Simulation summary

At the r²SCAN on HSE06 geometries level, Zn replacing Ga in hexagonal GaN (charge 0, spin 1/2, about Cs symmetry, nucleus: Zn with 4 N at 1.98 to 2.15 Å, part of the defect, 2.15 Å from the atom with the most spin) (remark: the isotropic part lacks core polarization) shows an isotropic part of the zinc-67 hyperfine coupling of -28.3 MHz and a ⁶⁷Zn anisotropic hyperfine constant b (A∥ = a + 2b) of 5.48 MHz.
According to CCSD(T)//ωB97X-D3(BJ), the exchange reaction SiF₄(g) + AlCl₃(g) → SiClF₃(g) + AlCl₂F(g) (remark: not checked against measurements) has a reaction enthalpy ΔHr (298 K) of 33.6 kJ mol⁻¹.
At the ωB97X-D3(BJ) level, an intermediate of the gas-phase ligand exchange Al(CH3)2Cl + AlI3 → Al(CH3)ClI + Al(CH3)I2 (singlet, with both the old and the new bonds) shows an Al–C distance (bond broken in the reaction) of 2.13 Å, a Mayer bond order of the Al–C bond broken in the reaction of 0.56, an Al–I distance (bond broken in the reaction) of 2.59 Å, a Mayer bond order of the Al–I bond broken in the reaction of 0.75, an Al–I distance (bond formed in the reaction) of 2.62 Å and a Mayer bond order of the new Al–I bond made by the reaction of 0.65.
According to LAK on r²SCAN geometries, a Zn atom (bonded to 4 O at 1.92 to 2.27 Å) in amorphous InGaZnO_x (In/Ga/Zn molar ratio 1/3/6) (sample 1, generated by quenching, no defect introduced) (remark: such values missed their lab check; a learned potential made the glass) has a ⁶⁷Zn quadrupole coupling constant (C_Q) of 34.5 MHz.